Computed values

## monoclinic ordered Ga0.125Al0.875N (#8), interstitial Cl atom (Cl(i)), chemically ordered alloy
r2SCAN with HSE06 band edges results
remark: a lower state may be missing; the host's gap may be too narrow
(+1/-1) charge transition level above the VBM: 3.29 eV
(+1/-1) charge transition level below the CBM: 1.93 eV

## cuprite Cu2O, Gd on the Cu site (GdCu)
HSE06 results
remark: spin-orbit coupling matters here, and is left out; a less sure level; may be too deep; 4f levels left out
(+2/+1) charge transition level above the VBM: 1.34 eV
(+2/+1) charge transition level below the CBM: 0.70 eV

## zinc-blende Si0.5Ge0.5 (#216), Tc on the Si site (TcSi), chemically ordered alloy, total spin moment of 1 μ_B in the 0 charge state and 0 μ_B in the -1 charge state
HSE06 results
(0/-1) charge transition level above the VBM: 0.43 eV
(0/-1) charge transition level below the CBM: 0.66 eV

## a vacancy of Sn beside a vacancy of S in free-standing monolayer 1T-SnS2
r2SCAN+rVV10 + spin-orbit coupling results
remark: one charge is never the lowest in HSE06 (negative U); such values missed their lab check
(+2/+1) charge transition level above the VBM: 0.72 eV
(+2/+1) charge transition level below the CBM: 1.23 eV
vacuum-referenced (+2/+1) charge transition level: -6.39 eV
(+1/0) charge transition level above the VBM: 0.61 eV
(+1/0) charge transition level below the CBM: 1.34 eV
vacuum-referenced (+1/0) charge transition level: -6.50 eV

## zinc-blende SiC, H on the C site (HC)
G0W0 from r2SCAN + r2SCAN relaxation energies results
remark: not converged with the cell's size; not checked against measurements
(+1/0) charge transition level above the VBM: 2.20 eV

## vanadium on W's site in free-standing monolayer WS2 (2H) under 2% biaxial compression
dielectric-dependent range-separated hybrid r2SCAN results
remark: such values missed their lab check
(0/-1) charge transition level above the VBM: 0.98 eV
(0/-1) charge transition level below the CBM: 2.14 eV
vacuum-referenced (0/-1) charge transition level: -5.38 eV

## vanadium–vacancy pair, with V substituting for Mo and the vacancy on the S sublattice, in free-standing single-layer 2H-MoS2
r2SCAN+rVV10 results
remark: such values missed their lab check
(+1/0) charge transition level above the VBM: -0.20 eV
(+1/0) charge transition level below the CBM: 1.96 eV
vacuum-referenced (+1/0) charge transition level: -6.36 eV
(0/-1) charge transition level above the VBM: 0.81 eV
(0/-1) charge transition level below the CBM: 0.96 eV
vacuum-referenced (0/-1) charge transition level: -5.35 eV

## 2H-WSe2 (#194), As on the W site (AsW)
G0W0 from r2SCAN + r2SCAN+rVV10 relaxation energies results
remark: not converged with the cell's size; not checked against measurements
(0/-1) charge transition level above the VBM: 0.58 eV

## β-Ga2O3 (#12), Mg on the Ga site (MgGa), most stable configuration of each charge state
HSEsol results
remark: not checked against measurements
(0/-1) charge transition level above the VBM: 0.71 eV
pressure coefficient of the (0/-1) charge transition level with respect to the valence band edge: -5 meV/GPa
pressure coefficient of E_C − ε(0/-1): 49 meV/GPa
measured: Ga2O3 (β, C2/m): defect level above the valence band = 1.1 eV (single crystal, for Mg, acceptor (0/-), level assumed equal to activation energy, resistivity activation energy)

## polar orthorhombic ZrO2, Pb on the Zr site (PbZr)
G0W0 from r2SCAN + r2SCAN relaxation energies results
remark: spin-orbit coupling matters here, and is left out; the host's gap may be too narrow; the carriers probably lie mostly on the host's atoms; not converged with the cell's size; not checked against measurements
(0/-2) charge transition level above the VBM: 2.86 eV

## rhombohedral YOF, S on the O site (SO)
HSE06 results
remark: a charge may not be stable; the carriers may be the host's own; the host's gap may be too narrow
(0/-1) charge transition level above the VBM: 6.05 eV
(0/-1) charge transition level below the CBM: 0.57 eV
(-1/-2) charge transition level above the VBM: 6.18 eV
(-1/-2) charge transition level below the CBM: 0.45 eV
(-2/-3) charge transition level above the VBM: 6.45 eV
(-2/-3) charge transition level below the CBM: 0.18 eV

## beta-Si3N4, Hf on the Si site (HfSi), net spin moment: 0 μB for charge 0, 1 μB for charge -1
DD-r2SCAN results
(0/-1) charge transition level above the VBM: 5.29 eV
(0/-1) charge transition level below the CBM: 1.66 eV

## one Mg atom inserted into a silicon-rich a-SiN:H network containing 13% hydrogen, mean over the most stable site of each cell
HSE06 on r2SCAN geometries results
remark: not checked against measurements; the glass is a bond-switching model
(+2/0) charge transition level above the VBM: 1.30 eV

## hexagonal GaN, Zr on the Ga site (ZrGa)
DD-RSH-CAM + a hydrogenic model with r2SCAN's band mass results
remark: less sure for a partly filled d or f shell; this method missed its lab check
(+1/0) charge transition level above the VBM: 3.61 eV
(+1/0) charge transition level below the CBM: 0.03 eV

## cubic Sc2O3, B on the O site (BO)
DD-RSH-CAM results
remark: the host's gap may be too wide
(-1/-3) charge transition level above the VBM: 6.27 eV
(-1/-3) charge transition level below the CBM: 1.01 eV

## LiNbO3-type LiTaO3, Zr on the Li site (ZrLi)
DD-RSH-CAM results
remark: less sure for a partly filled d or f shell
(+3/+1) charge transition level above the VBM: 5.76 eV
(+3/+1) charge transition level below the CBM: 0.87 eV

## ferroelectric orthorhombic HfO2, Ce on the Hf site (CeHf)
r2SCAN with HSE06 band edges results
remark: less sure for a partly filled d or f shell; the host's gap may be too narrow; not checked against measurements
(0/-1) charge transition level above the VBM: 3.69 eV
(0/-1) charge transition level below the CBM: 2.39 eV

## wurtzite AlN (P63mc), interstitial Mn
DD-RSH-CAM results
remark: a lower state may be missing; less sure for a partly filled d or f shell; a charge may not be stable; this method missed its lab check
(+4/+3) charge transition level above the VBM: 0.08 eV
(+4/+3) charge transition level below the CBM: 6.32 eV
(0/-2) charge transition level above the VBM: 6.15 eV
(0/-2) charge transition level below the CBM: 0.24 eV

## wurtzite ZnO (#186), F-N pair (FO–NO), most stable configuration of each charge state
DD-r2SCAN results
remark: its two charges lie on unlike sites or axes; not checked against measurements
(+1/0) charge transition level above the VBM: 1.49 eV
pressure coefficient of the (+1/0) charge transition level with respect to the valence band edge: -10 meV/GPa
pressure coefficient of E_C − ε(+1/0): 26 meV/GPa

## monoclinic ordered Sc0.125Al0.875N (#8), Ru on the Al site (RuAl), atomically ordered alloy, substitution at the 2a Wyckoff site, 4 neighbouring N atoms, average site–N distance 1.91 Å
G0W0 from r2SCAN + r2SCAN relaxation energies results
remark: less sure for a partly filled d or f shell; the host's gap may be too narrow; not converged with the cell's size; not checked against measurements
(+2/+1) charge transition level above the VBM: 1.50 eV
(+1/0) charge transition level above the VBM: 2.93 eV

## 2H-MoTe2 (P63/mmc), Re on Mo's site
G0W0 from r2SCAN + r2SCAN+rVV10 relaxation energies results
remark: spin-orbit coupling matters here, and is left out; less sure for a partly filled d or f shell; not converged with the cell's size; not checked against measurements
(+1/0) charge transition level above the VBM: 0.79 eV

## HfZrO4 (P21), Y on Zr's site, an ordered alloy
DD-RSH-CAM results
remark: this method missed its lab check
(+1/-1) charge transition level above the VBM: 1.48 eV
(+1/-1) charge transition level below the CBM: 5.26 eV

## free-standing 1T-SnSe2 monolayer with N at the Se site
HSE06 results
remark: the defect holds the carrier little better than the perfect sheet does; such values missed their lab check
(+2/+1) charge transition level above the VBM: -0.38 eV
(+2/+1) charge transition level below the CBM: 1.91 eV
vacuum-referenced (+2/+1) charge transition level: -6.96 eV

## c-BN, Fe on the B site (FeB), most stable configuration of each charge state
HSE06 results
remark: not checked against measurements
(+1/0) charge transition level above the VBM: 1.52 eV
pressure coefficient of the (+1/0) charge transition level with respect to the valence band edge: 17 meV/GPa
pressure coefficient of E_C − ε(+1/0): -13 meV/GPa

## cubic Y2O3 (Ia-3), interstitial Ag
r2SCAN with HSE06 band edges results
remark: a lower state may be missing; the guest may have taken a host atom's site; less sure for a partly filled d or f shell; the carriers may be the host's own; the host's gap may be too narrow
(+1/-1) charge transition level above the VBM: 4.32 eV
(+1/-1) charge transition level below the CBM: 1.33 eV

## rutile SnO2 (#136), interstitial B atom (B(i))
r2SCAN with HSE06 band edges + a hydrogenic model with r2SCAN's band mass results
remark: a lower state may be missing; the host's gap may be too narrow
(+2/+1) charge transition level above the VBM: 2.75 eV
(+2/+1) charge transition level below the CBM: 0.10 eV
(+1/0) charge transition level above the VBM: 2.83 eV
(+1/0) charge transition level below the CBM: 0.02 eV

## zinc-blende GaAs, As-H pair (As(Ga)–H(i)), most stable configuration of each charge state
DD-r2SCAN results
(+1/-1) charge transition level above the VBM: 1.05 eV
pressure coefficient of the (+1/-1) charge transition level with respect to the valence band edge: 6 meV/GPa
pressure coefficient of E_C − ε(+1/-1): 107 meV/GPa

## O_i in a-In-Ga-Zn-O (In:Ga:Zn = 4:1:1), site forming a peroxide in charge state 0, one O bonded to Zn (2.01 Å) and two In (2.21 and 2.65 Å), the other to two In (2.20 and 2.26 Å)
r²SCAN results
remark: a learned potential made the glass; not checked against measurements, and a related check on crystals missed; one site in one model; includes a lasting rearrangement of the glass
(0/-2) charge transition level above the VBM: 1.11 eV

## greenockite (CdS), interstitial Cr atom (Cr(i))
HSE06 results
remark: a lower state may be missing; less sure for a partly filled d or f shell; this method missed its lab check
(+2/+1) charge transition level above the VBM: 1.23 eV
(+2/+1) charge transition level below the CBM: 1.00 eV

## MgO (Fm-3m), Zr on Mg's site
HSE06 results
remark: less sure for a partly filled d or f shell; the host's gap may be too narrow
(+2/+1) charge transition level above the VBM: 4.89 eV
(+2/+1) charge transition level below the CBM: 1.65 eV
(+1/0) charge transition level above the VBM: 5.86 eV
(+1/0) charge transition level below the CBM: 0.68 eV

## α-quartz SiO2 (P3221), As on O's site
DD-RSH-CAM results
remark: a charge may not be stable; the host's gap may be too wide; this method missed its lab check
(+2/+1) charge transition level above the VBM: 4.26 eV
(+2/+1) charge transition level below the CBM: 6.66 eV
(+1/0) charge transition level above the VBM: 4.49 eV
(+1/0) charge transition level below the CBM: 6.43 eV

## intralayer C interstitial in free-standing monolayer 1T-HfS2
r2SCAN+rVV10 + spin-orbit coupling results
remark: the same atoms are lower as another defect; such values missed their lab check
(0/-1) charge transition level above the VBM: 1.98 eV
(0/-1) charge transition level below the CBM: -0.41 eV
vacuum-referenced (0/-1) charge transition level: -4.66 eV
(+2/0) charge transition level above the VBM: 0.39 eV
(+2/0) charge transition level below the CBM: 1.17 eV
vacuum-referenced (+2/0) charge transition level: -6.25 eV